Simulation summary

Compound  Space group  System  Theory  Remark  Result
La4YSe5  I4/mmm  -  r2SCAN  -  cell length a 4.274 Å; unit-cell parameter c 30.21 Å
Ru3CoAl4  -  (100) film, about 8 Å thick ({110} on the underlying cubic axes), with Ni for the outermost Al  HSE06  doubtful  workfunction 4.33 eV
Rb₂NbCl₆  Fm3̄m, cubic  neutral He in an interstitial position, 36-atom simulation cell  HSE12  doubtful: the run may have ended in a false, metastable or unconverged electronic or spin state  average DOS within approximately ±0.4 eV of the Fermi level 0.372 states/eV per atom
Mg4CuZn  I422  -  r2SCAN  -  cell length a 6.568 Å; unit-cell parameter c 5.152 Å; ρ 3.380 g/cm3; mean nearest-neighbor separation 2.707 Å; minimum interatomic distance 2.576 Å
PdNiIn4  Fmmm  -  r2SCAN  -  average DOS within approximately ±0.4 eV of the Fermi level 0.437 states/eV per atom
rhombohedral perovskite LaCuO₃  -  As-for-Cu substitution, doped with 12.5% arsenic  MS-PBEl  -  average DOS within approximately ±0.4 eV of the Fermi level 0.257 states/eV per atom
ZrSn₂S₅Se  Cm, monoclinic  two-dimensional (2D) nanosheet, 2L  r2SCAN+D3(BJ)  -  IP 6.44 eV
InAl4P5  I-4m2  neutral P vacancy (site 2 of 3), 50-atom cell, from the pure elements  PBEsol  -  defect formation energy 4.17 eV